TiSi₃C₄ [P4̄m2, #115]; PBEsol; bulk modulus B 205 GPa
NbTi₅C₃N₃ [P4mm, #99]; LDA; DOS within ~0.4 eV of EF 0.325 states/eV per atom